Computed values

When a free-standing (001) film of 6 cation layers cut from tetragonal (P42/nmc) HfO2 (indexed on a 3.6 × 3.6 × 5.2 Å cell, with 2 HF taken up on each face per 25 Å² cell) is calculated with r2SCAN+rVV10 (remark: not checked against measurements; it may have no barrier to the lower form; only metastable), the mean bond length of F bound to 3 cations (inside the film) is 2.22 Å and the mean Bader charge of F bound to 3 cations (inside the film) is -0.80 e.